Calculated properties

Compound & Space group & Case & Method & Result \\
\hline
WAlO4 & C2/m, no. 12 & +2% biaxial strain parallel to (001) & DD-r2SCANH & calculated minimum direct band gap 2.869 eV \\
TiIrRhPt & Pmmm, no. 47 & uniaxial [100] strain of +3%, laterally clamped & GGA-PBEsol & N(E) within ~0.2 eV of E_F 0.539 states/eV per atom; Fermi-surface average of v_F 4.947 10⁵ m/s; E_strained − E_unstrained 17.07 meV atom⁻¹; σ (uniaxial, tension positive) 12.38 GPa \\